At the DFT-PBE level, a sheet of GeSb2Se4 (remark: doubtful) shows a WF of 4.84 eV.